Calculated properties

CoNiGeSi [Pmc2$_1$, No. 26] (-1.5% uniaxial strain along [010]) was studied in PBEsol, where its cell volume per atom equals 12.2 A^3/atom.

Within PBEsol, RuFeS$_4$ [P2/m, No. 10] is found to have a calculated bandgap of 0.76 eV.

Within r2SCAN, Li$_4$AgBr$_5$ [R-3m, No. 166] (on the lattice of Li4AgCl5) is found to have an average electron effective mass of 0.55 m_e.

Within LDA, Mg$_4$TeSe$_3$ [R3m, No. 160] (-1% biaxial strain in the (0001) plane) is found to have a cell volume per atom of 27.3 A^3/atom.

Within HSE06@PBE, InAlO3 [R3m] is found to have a calculated bandgap of 3.62 eV.

Within r2SCAN, ZrHfCN [Cm] is found to have a crystal density of 10.01 g/cm3, an average nearest-neighbour interatomic distance of 2.289 angstrom, a lattice constant a of 10.82 angstrom, a b-axis lattice constant of 3.261 angstrom, a c-axis lattice parameter of 5.650 angstrom and a conventional unit cell angle β of 100.0 deg.

Within rigid-ion Morse (force field), SnGeSi$_2$O$_8$ [Cmm2, No. 35] (-1.6% biaxial strain in the (100) plane) is found to have a cell volume per atom of 9.3 A^3/atom.

An ultrathin sheet of Mo$_3$S$_4$Se$_2$ was studied in PBE (remark: doubtful), where its E$_{vac}$ − E$_{CBM}$ equals 3.72 eV.

Within RPBE, an ultrathin sheet of MoS$_2$ (+1% uniaxial strain along a shortest lattice vector) is found to have an average electron effective mass of 0.45 m_e.

Ga5AlAs6 [R3] was studied in PBE, where its harmonic mean of the directional hole effective masses equals 0.078 m_e.

Within r2SCAN, Cd$_5$ZnS$_5$Se [P2, No. 3] (-1.5% uniaxial strain along [001]) is found to have a cell volume per atom of 24.8 A^3/atom.

Within GLLB-SC, high quartz (SiO$_2$) (+2% biaxial strain in the (0001) plane, other dimensions held) (remark: doubtful) is found to have a harmonic mean of the directional hole effective masses of 3.444 m_e.